1. Mg3Ir2P2 [Cmcm, orthorhombic]: DFT (r2SCAN) colour CIELAB (L*) 70, colour CIELAB (a*) 5, colour CIELAB (b*) 0.00, colour CIELAB (C*) 5